Crystal & Symmetry & Functional & Formation energy [eV/atom] \\
\hline
rhombohedral AlInO₃ & R32 & RPBE & -2.10 \\